Calculated properties

H/Si(110) (1 ML, one H on each top Si), O atom (in Cl2HMoO2; bonded to Mo) of reacted MoO2Cl2 (turned into Cl2HMoO2 (with H from the slab, on Si)), coverage 0.80 per nm² by r2SCAN on r2SCAN+rVV10 geometries (remark: other products may be lower; less sure, as electrons probably drifted into a level that the hole pulls down) => Q_Bader of O (final state, incl. core-hole charge) -0.51 e, extra electrons in the adsorbate's Bader volumes with the core hole relative to the ground state (overestimate of charge transfer) 0.43
interface model of orthorhombic Hf0.5Zr0.5O2(100) on a-SiO2, Si atom (bonded to 4 O at 1.61 to 1.74 Å and 1 H at 1.62 Å; bonded to the added H; 0.5 Å into the amorphous SiO2 from the interface) at interstitial H (charge -1; 0.4 Å into the amorphous SiO2 from the interface) in a stack by hybrid DFT (HSE06) (remark: one small model of the interface; the alloy is an ordered stand-in) => ground-state Si partial charge from intrinsic atomic orbitals 1.58 e
amorphous indium gallium zinc oxide with an atomic ratio of In:Ga:Zn = 2:1:1, In atom (bonded to 5 O at 2.05 to 2.15 Å), defect-free, quenched sample 5 by DFT (r2SCAN) (remark: such values missed their lab check, which had only other elements; a learned potential made the glass) => ¹¹⁵In quadrupolar coupling constant C_Q 170 MHz, η (EFG) 0.59
2H-WS2:Cl (P63/mmc, [Cl] = 3.7×10²⁰ cm⁻³, 1% of S sites), bulk layered crystal, periodic array of neutral dopants, at the undoped r2SCAN+rVV10 lattice, no spin-orbit coupling by TASK on r2SCAN+rVV10 geometries (remark: not checked against measurements; its carriers are neither clearly free nor bound) => change in VBM energy due to doping, with the host atom cores as reference -0.016 eV, fraction of spectral weight preserved at the valence band edge 99 %, Cl share of the VB edge 0.1 %, VB edge exchange splitting (minority spin minus majority spin) 0.015 eV
aqueous-phase [Hf(HPO4)(OH)2(H2O)3], pentagonal bipyramidal, singlet, ligand bound by 2 phosphoryl O, protonated at phosphoryl O; ligand, in any protonation state: phosphate by B3LYP-D4/C-PCM with no outer waters => shortest bond length from Hf to the ligand's phosphoryl O 2.191 Å, longest bond length from Hf to the ligand's phosphoryl O 2.202 Å, minimum hafnium–oxygen bond length to an OH ligand 1.994 Å, longest Hf–OH bond length 2.031 Å, length of the Hf–O(aqua) bond 2.312 Å
polar orthorhombic (Pca21) ZrO2 with Y on 6.25% of the cation sites and Ta on 6.25% of the cation sites, (001) film at +2% biaxial strain, one quasi-random Zr28Y2Ta2O64 cell, uniform polarization reversal with the polar and spacer layers swapping roles by HSE06 on r2SCAN+rVV10 geometries => calculated band gap (at the transition state) 5.41 eV
gas-phase ion-pair formation e⁻ + NbEtCl4 → NbCl4⁻ + C2H5⁺ + e⁻ by ωB97M-V//ωB97X-D3(BJ) (remark: not checked against measurements; far from the other functionals) => thermochemical reaction threshold ΔE(0 K) 6.77 eV
alpha-quartz SiO2 [P3221], Ge on Si's site next to P on Si's site, charge 0, spin 1/2, about C1 symmetry, nucleus: Ge with 4 O at 1.78 to 2.12 Å, part of the defect and with the most spin by r2SCAN on HSE06 geometries (remark: this charge is never the stable one) => CQ(⁷³Ge) 39.0 MHz, ∫(ρ↑ − ρ↓) dV over the atom's Voronoi cell 0.487 electrons
Al [Fm-3m, cubic], in uniaxial strain normal to (111), lateral lattice held by DFT (r2SCAN) (remark: not checked against measurements; in r2SCAN an instability sets in before the peak) => uniaxial-strain ideal strength σ_ideal at the first Cauchy stress maximum 12.7 GPa, critical engineering strain εc at peak tensile stress 21 %, ratio of theoretical strength to longitudinal modulus 0.081
the reaction BBr3* → BBr2* + Br* on W(110) by harmonic transition-state theory on optB88-vdW//rev-vdW-DF2 (remark: the same calculation in rev-vdW-DF2 missed its lab check on barriers; the saddle is mainly another motion than the bond's breaking) => log10 of the forward rate constant in s⁻¹ at 200 °C 11.7, log10 of the forward rate constant in s⁻¹ at 300 °C 11.8, log10 of the forward rate constant in s⁻¹ at 400 °C 11.9, log10 kb (s⁻¹ per site, unit coverages) at 300 °C -12.3, log10 γ at 300 °C, γ = reaction probability per gas-surface collision 0.0
amorphous InGaZnO4 quenched at 270 K/ps, In atom (neighbours O at 2.04, 2.06, 2.08 and 2.14 Å; nearest metal Ga at 2.87 Å; 2.43 Å from the defect) at an O vacancy (charge +2; the missing O was bonded to 2 In and 1 Ga; nearest metals Ga at 1.9 Å, In at 2.4 Å, In at 2.6 Å, Ga at 3.5 Å and Ga at 3.5 Å) by DFT (r2SCAN) (remark: such values missed their lab check, which had only other elements; a learned potential made the glass) => ¹¹⁵In quadrupolar coupling constant C_Q 282 MHz, η (EFG) 0.62
the gas-phase dissociation GaCl2(NMe2)⁺ → GaCl(NMe2)⁺ + Cl by ωB97M-V//ωB97X-D3(BJ) (remark: not checked against measurements) => dissociation energy at 0 K 3.22 eV
gas-phase oxidative addition Ru(dmbd)(CO)2 + Si2H6 → Ru(SiH3)2(dmbd)(CO)2, dmbd: 2,3-dimethylbutadiene by ωB97X-D3(BJ) (remark: the bond is only partly broken in the product) => entropy of reaction at 298 K and 1 bar -197.2 J/(mol K), ZPE contribution to the enthalpy of reaction 15.4 kJ mol⁻¹
indium gallium oxide (amorphous, 3 In per 1 Ga), Ga atom (bonded to 4 O at 1.82 to 1.89 Å), defect-free, quenched sample 2 by HSE06 on r2SCAN geometries (remark: such values missed their lab check; a learned potential made the glass) => C_Q (e²qQ/h) of ⁷¹Ga 15.9 MHz
clean ruthenium (0001) surface, tetrakis(tert-butoxo)hafnium adsorbed on a full inhibitor layer of ethanol (bound by EtOH → C2H5O* + ½ H2; 5.7 per nm²), 1.57 nm² cell, gas at 10 Pa by transition-state theory on r2SCAN+rVV10 (remark: not checked against measurements; with estimated vibrations) => log10 of the equilibrium fractional coverage by the intact molecule at 250 °C, ignoring reactions -9.5
reaction Ru(tmm)* → Ru(CH2C(CH)CH2)* + H* on Al-terminated RuAl(100) precovered with 1.9 tmm per nm², 1.07 nm² cell, tmm: trimethylenemethane by harmonic transition-state theory on rev-vdW-DF2 (remark: this method missed its lab check on clean surfaces' barriers; the barrier may be too low, as DFT didn't follow the whole path; may be too fast, as any rise to the separated fragments isn't counted) => log10 of the forward rate constant in s⁻¹ at 200 °C -4.2, log10 of the forward rate constant in s⁻¹ at 300 °C -1.2, log10 of the forward rate constant in s⁻¹ at 400 °C 0.8